Calculated properties

ωB97M-V//ωB97X-D3(BJ) run on gas-phase conversion of Nb(CH3O)2Cl3 to Nb(CH3O)3Cl2 via protonolysis by CH3OH with release of HCl finished: transmission coefficient κ (Eckart tunneling, highest TS, 100 °C) = 1, transmission coefficient κ (Eckart tunneling, highest TS, 200 °C) = 1, transmission coefficient κ (Eckart tunneling, highest TS, 300 °C) = 1, transmission coefficient κ (Eckart tunneling, highest TS, 400 °C) = 1
DFT (r2SCAN) run on monolayer of AlInTe3 adopting the α-In2Se3 structure, layer sequence Te–In–Te–Al–Te from top to bottom, the polar form is the one with its fourfold metal below, in the reversed form with its fourfold metal above, on the polar form's lattice (remark: not checked against measurements) finished: VB edge position relative to E_vac on the upper side = -4.910 eV, conduction band minimum relative to the top vacuum level = -3.574 eV
DFT (r2SCAN) run on Ru in P63/mmc, free-standing 1.17 nm thick (10-10) film, 10 atomic layers, both faces Ru-terminated and cut 0.78 Å above the next layer, with 8.7 Cl atoms/nm² adsorbed in an ordered layer on the top face, 300 K, current along [0001] (remark: not checked against measurements; magnetic here, unlike the bulk, perhaps spuriously; functionals differ widely on its moments; the adsorbed atoms are so close that they probably repel and overlap) finished: ballistic conductance per unit width at E − EF = -0.2 eV = 14.3 G₀/nm, ballistic conductance per unit width at E − EF = -0.1 eV = 13.8 G₀/nm, ballistic conductance per unit width at E − EF = +0.1 eV = 12.9 G₀/nm, ballistic conductance per unit width at E − EF = +0.2 eV = 14.7 G₀/nm
HSE06 at r²SCAN's lattice run on theta-aluminum(III) oxide, vacancy-hydrogen pair (V(Al)–H(i)), charge -2, Cs symmetry, local vibrational mode: the only one, mainly a stretch of O-H finished: harmonic wavenumber for a supercell of 100 lattice sites with single-k-point sampling = 3821 cm⁻¹
LAK on r²SCAN geometries run on amorphous In-Ga mixed oxide with a molar In-to-Ga ratio of 2:1, In atom (bonded to 6 O; 3.90 Å from the defect) at an O vacancy (charge 0; the missing O was bonded to 1 In and 2 Ga; nearest metals Ga at 1.5 Å, In at 2.1 Å, Ga at 2.1 Å, In at 3.0 Å and In at 3.5 Å) (remark: such values missed their lab check, which had only other elements; a learned potential made the glass) finished: C_Q (e²qQ/h) of ¹¹⁵In = -119 MHz
hybrid DFT (HSE06) run on an N vacancy with added H near the interface of Si3N4 on the polar faces of GaN, 1.4 Å into the GaN from interface 1, the Ga face, (0001), of GaN against Si3N4 (remark: one site in one model; the passivant doesn't stay bonded at the defect; its depth differs with its charge) finished: total spin magnetisation in charge state +2 = 0.00 μB, minimum bond length at the H atom (H–N bond), charge state +2 = 1.032 Å, IAO atomic charge of H for the defect in charge state +2 = 0.31 e
r²SCAN+rVV10 run on hydroxylated m-HfO2(-111) (2.3 terminal OH nm⁻², 2.3 bridging OH nm⁻²), reaction O-H* + O-Si(SiCl3)Cl2* → (O)2Si(SiCl3)Cl* + HCl (later ligand exchange; following O-H* + Si2Cl6 → O-Si(SiCl3)Cl2* + HCl; the grafted Si is bonded to one OH of the surface; SiCl3 = trichlorosilyl), 1.31 nm² cell (remark: not checked against measurements; a surface group had already gained or lost an atom, unlike in the equation; the starting fragment isn't quite the equation's) finished: reaction energy to the separated products = 0.84 eV
LAK with a full core hole on r²SCAN geometries run on amorphous oxide with a metal composition of In:Ga:Zn = 2:3:1, O atom (neighbours Ga at 1.98 Å (which has 5 O), Zn at 2.04 Å (4 O), In at 2.11 Å (5 O), Ga at 2.21 Å (5 O)), defect-free, quenched sample 7, rearranged to a lower form, 1 eV broadening, energy scale calibrated to ZnO's measured peak (remark: not checked against measurements; a learned potential made the glass) finished: oxygen K-edge photoabsorption cross section at peak 1 of 3 = 1.03 Mb, O K-edge absorption cross section at the 2nd of 3 peaks = 0.86 Mb, σ_abs at the 3rd of 3 O K-edge peaks = 0.89 Mb
dielectric-dependent range-separated hybrid r²SCAN run on Co adsorbed on free-standing monolayer 1T-SnS2 finished: most stable charge state for EF at midgap = 1 e, q_max (stable charge states) = 1 e, lower end of the range of stable charges = 0.00 e
binary-encounter-Bethe (BEB) theory on G0W0 levels//ωB97X-D3(BJ) run on gaseous MoH5, name: molybdenum pentahydride (remark: not checked against measurements) finished: Maxwellian electron-impact ionization rate coefficient at Te = 2 eV = 2.9e-16 m³/s, Maxwellian electron-impact ionization rate coefficient at Te = 3 eV = 2.4e-15 m³/s, Maxwellian electron-impact ionization rate coefficient at Te = 5 eV = 1.5e-14 m³/s, Maxwellian electron-impact ionization rate coefficient at Te = 10 eV = 6.9e-14 m³/s
r²SCAN+rVV10 run on MgO(111) with a bridging OH density of 13.1 nm⁻², band of the symmetric Hf-Cl stretch of Cl bonded to Hf (mixed with the motion of the slab's own bonds; one mode per cell) at the reacting site after the step O-H* + HfCl4 → O-HfCl3* + HCl, 0.9 nm² cell (remark: the product may have lower forms; less sure, as it couples to atoms that were held) finished: participation of the named motion in the band = 57 %
PW6B95-D3(BJ)//ωB97X-D3(BJ) run on gas-phase protolysis TaH3Cp2 + CH3CH2OH → TaH3(CH3CH2O)Cp + CpH (remark: the same calculation in ωB97M-V missed its lab check on transition metals' reaction enthalpies) finished: enthalpy change from reactants to products at 298 K = 83.4 kJ/mol
HSE06 on r²SCAN geometries run on amorphous Ga-Zn oxide (Ga:Zn = 2:1), Zn atom (bonded to 4 O; 3.73 Å from the defect) at interstitial H (charge -1; as H on metal; nearest metals Zn at 1.7 Å, Ga at 1.7 Å, Ga at 2.8 Å, Ga at 3.0 Å and Ga at 3.4 Å) (remark: such values missed their lab check; a learned potential made the glass; usually not the lowest form at this charge) finished: nuclear quadrupole coupling constant C_Q of ⁶⁷Zn = 15.8 MHz
ωB97X-D3(BJ) run on transition state for gas-phase oxidative addition of H2O to Ru(CH2CHCH2)2 to give RuH(CH2CHCH2)2(OH), singlet path finished: length of the O-H bond being cleaved = 1.50 Å, MBO(O–H) for the breaking bond = 0.30, length of the forming Ru–O bond = 2.11 Å, Mayer bond order of the incipient Ru···O bond = 0.54, length of the forming Ru–H bond = 1.56 Å, Mayer bond order of the incipient Ru···H bond = 0.63
r²SCAN+rVV10 run on fluorinated monoclinic HfO2(-111), with 18.3 F per nm², reaction Hf* + F* + Zn(C2H5)2(g) → Hf(C2H5)* + ZnF(C2H5)(g) at a top Hf atom (originally bonded to 6 F; already out on the surface, 6.3 Å from its lattice site), in a rebuilt form of the surface, 1.31 nm² cell (remark: not checked against measurements; the surface has many rebuilt forms, and lower ones may exist; the surface is metastable, as it has a lower form) finished: energy of reaction for ligand uptake = 1.09 eV
rev-vdW-DF2 run on the reaction (Cp)* → cyclo[CCHCHCHCH]* + H* on Si-terminated PtSi(011) (axes b < a < c) precovered with 15.8 Si per nm², 1.58 nm² cell (remark: this method missed its lab check on clean surfaces' barriers; the surface itself rearranges; the layer rearranges into a lower form than its reference; an adsorbed state may be short-lived; the search may have missed a lower arrangement of the layer) finished: activation barrier for the back reaction starting from separately adsorbed products = 1.69 eV
HSE06 on r²SCAN geometries run on amorphous oxide with a metal composition of In:Ga:Zn = 2:1:1, In atom (with a share of the trapped electrons; neighbours O at 2.13, 2.18, 2.23 and 2.28 Å; H at 2.10 Å; nearest metal In at 3.02 Å; 1.98 Å from the defect) at an O vacancy holding one H (charge -1; as H on metal; the missing O was bonded to 2 In and 1 Ga; nearest metals In at 2.0 Å, In at 2.1 Å, Ga at 2.1 Å, Zn at 2.7 Å and Zn at 3.2 Å) (remark: such values missed their lab check, which had only other elements; a learned potential made the glass; it may ionize in a larger cell; metals trap two of the electrons, and in HSE06 such forms are almost never as stable as charge +1) finished: C_Q (e²qQ/h) of ¹¹⁵In = 213 MHz, EFG asymmetry parameter η = 0.27
DFT (r2SCAN) run on ceric oxide (CeO2) in #225, fluorite-type structure, in shear on (001) along [110], other stresses relaxed (remark: past the first instability in r2SCAN) finished: stiffness of the softest long-wavelength acoustic mode at a shear strain of 21% = 26.6 GPa
DD-RSH-CAM run on Al7BN8 in #8, potassium incorporated on the boron sublattice, an ordered alloy finished: (4+/3+) thermodynamic transition level above the valence band edge = 0.78 eV, (4+/3+) thermodynamic transition level below the conduction band edge = 5.12 eV, (3+/+) thermodynamic transition level above the valence band edge = 0.97 eV, (3+/+) thermodynamic transition level below the conduction band edge = 4.92 eV, (+/0) thermodynamic transition level above the valence band edge = 1.41 eV, (+/0) thermodynamic transition level below the conduction band edge = 4.49 eV
DFT (r2SCAN) run on amorphous In-Ga-Zn oxide (In:Ga:Zn = 1:4:1), O atom (bonded to 2 Ga and 1 Zn; 2.79 Å from the defect) at interstitial H (charge +1; as a hydroxyl; nearest metals Ga at 2.4 Å, Zn at 2.5 Å, Ga at 3.1 Å, Ga at 3.2 Å and Ga at 3.3 Å) (remark: such values missed their lab check; a learned potential made the glass; includes a lasting rearrangement of the glass) finished: oxygen-17 quadrupolar coupling C_Q = -5.25 MHz, EFG asymmetry parameter η = 0.64
PBEsol ΔSCF on r²SCAN+rVV10 geometries run on bare In0.5Ga0.5As(110), O atom (bonded to C, and to Ga of the surface; accepting an H bond from O) of intact adsorbed hexafluoroacetylacetone (enol), coverage 0.69 per nm² (remark: not checked against measurements; the alloy is an ordered stand-in) finished: core-level O 1s binding-energy shift relative to O bonded to C in gaseous Hhfac = -2.60 eV
B2GP-PLYP-D3(BJ)//ωB97X-D3(BJ) run on the gas-phase dissociation SbMe2Ph → SbMePh + CH3 (remark: not checked against measurements) finished: 0 K bond dissociation energy = 2.44 eV
DFT (r2SCAN) run on InSb in F-43m, in shear on (111) along [1-10], other stresses relaxed finished: ε⊥ (normal to the slip plane) at shear strain γ = 21% = 0.1 %, ε⊥ (normal to the slip plane) at shear strain γ = 24.5% = -0.1 %, ε⊥ (normal to the slip plane) at shear strain γ = 28% = -0.4 %, ε⊥ (normal to the slip plane) at shear strain γ = 31.5% = -0.8 %, ε⊥ (normal to the slip plane) at shear strain γ = 35% = -1.5 %
DD-RSH-CAM run on dizinc stannate (Zn2SnO4) in #91, palladium incorporated on the zinc sublattice, on the 4a site with 6 O neighbours at a mean 2.13 Å finished: ZPL position for hole capture by a center of charge +1 = 2.43 eV, reorganisation energy λ for hole capture by a centre of charge +1 = 1.41 eV, average vibrational quantum for hole capture by a center of charge +1 = 55 meV, lower bound on the HR factor for hole capture at charge +1 = 25.5, classical activation barrier to radiationless hole capture at a centre of charge +1 = 0.18 eV, luminescence band maximum for radiative capture of a hole by the defect with charge +1 = 1.01 eV
r²SCAN+rVV10 run on rs-ZnO with 8.33% Al and 4.17% charge-compensating vacancies on the cation sites, stress-free, one quasi-random Zn42Al4O48 cell finished: mean Zn charge state from Bader partitioning, positive for electron loss = 1.34 e, mean Al charge state from Bader partitioning, positive for electron loss = 2.58 e, mean O charge state from Bader partitioning, positive for electron loss = -1.39 e
HSE06 on r²SCAN geometries run on InGaZnO4 in a low-density amorphous state at 4.75 g/cm³, In atom (neighbours O at 2.11, 2.12, 2.15, 2.16 and 2.21 Å; nearest metal Ga at 3.00 Å; 5.48 Å from the defect) at an O vacancy holding one H (charge 0; as H on metal; the missing O was bonded to 2 In and 1 Zn; nearest metals In at 1.6 Å, Zn at 2.4 Å, In at 2.4 Å, Ga at 3.0 Å and In at 3.7 Å) (remark: a learned potential made the glass; it may ionize in a larger cell; this form is never the stable one in HSE06) finished: l = 0 component of the spin population in the atom's PAW augmentation sphere = 0.005 electrons, p component of the local spin magnetization in the PAW sphere = 0.002 electrons, d contribution to the atomic spin moment inside the PAW sphere = 0.001 electrons
PBEsol on HSE06 geometries run on baddeleyite (zirconium(IV) oxide), technetium incorporated on the zirconium sublattice, charge +2, spin 1/2, about C1 symmetry, nucleus: O with 1 Tc at 1.81 Å and 2 Zr at 2.27 to 2.28 Å, 1.81 Å from the atom with the most spin finished: isotropic hyperfine interaction with the oxygen-17 nucleus = 1.06 MHz, axial component of the ¹⁷O hyperfine tensor, (A∥ − A_iso)/2 = -11.6 MHz, ¹⁷O quadrupolar coupling constant CQ = 4.56 MHz, spin density integrated over the atom's Voronoi cell = 0.055 electrons
LAK on r²SCAN geometries run on 3C-SiC (space group F-43m) doped with 1.5×10²¹ cm⁻³ Mn occupying 3.12% of the C sites, periodic array of neutral dopants, at the undoped r2SCAN lattice, site symmetry m, no spin-orbit coupling (remark: not checked against measurements; another form is close in energy, and other methods may prefer it; the valence band edge is ill-defined) finished: calculated mean energy of the 2nd-lowest majority-channel Mn d in-gap level relative to the valence band top = 0.99 eV, calculated bottom of the second-lowest majority-spin Mn d level in the gap (above the valence band edge) = 0.93 eV, calculated top of the second-lowest majority-spin Mn d level in the gap (above the valence band edge) = 1.07 eV, fractional occupation of the second-lowest majority-channel Mn d level in the gap = 100 %, share on Mn of the second-lowest majority-spin Mn d level in the gap = 75 %
a mean-field microkinetic model on RPBE//rev-vdW-DF2 (worse than guessing on published processes) run on AB-type thermal ALD of Rh on Rh(100) (A = Rh(C2H4)2Cp, B = O2), doses: 10 Pa for 2 s then 100 Pa for 10 s, with 5 s purges (remark: this model missed its lab check; the precursor already loosens a ligand as it lands; the model has no sink for the precursor's carbon, so any that stays limits growth; saturation is unsure, as dense layers rebuild the surface; self-limited growth) finished: net growth per cycle of rhodium at a deposition temperature of 200 °C = 2.2 atoms/nm², net growth per cycle of rhodium at a deposition temperature of 300 °C = 1.6 atoms/nm²
r²SCAN+rVV10//rev-vdW-DF2 run on reaction Si2H6* → 2 SiH3* on Si-terminated tetragonal MoSi2(112) precovered with 1.8 C6H6 per nm², 1.65 nm² cell (remark: not checked against measurements; an adsorbed state may be short-lived) finished: ΔrE for separately adsorbed species = -0.84 eV
rev-vdW-DF2 run on elementary step Ni(CH2CHCH2)* → Ni(CH2CHCH)* + H* on NiAl(110) (Al/Ni termination, Al(CH3) precoverage 6.4 nm⁻²), 0.94 nm² cell (remark: this method missed its lab check on clean surfaces' barriers; the layer rearranges into a higher form than its reference, and a lower one may exist; an adsorbed state may be short-lived) finished: activation barrier for the back reaction starting from separately adsorbed products = 0.33 eV
hybrid DFT (HSE06) run on wurtzite AlN in P63mc, B on Al's site next to Li on Al's site, charge -1, spin 1/2, about C1 symmetry, nucleus: N with 1 B at 1.60 Å and 2 Al at 1.95 to 1.96 Å, with the most spin finished: nitrogen-14 hyperfine interaction tensor eigenvalue closest to zero = -9.32 MHz, principal component of A(¹⁴N) with the second-largest magnitude = -9.63 MHz, A(¹⁴N) principal value (largest in magnitude) = 101 MHz, core-polarization correction to the ¹⁴N Fermi-contact hyperfine coupling = -36.7 MHz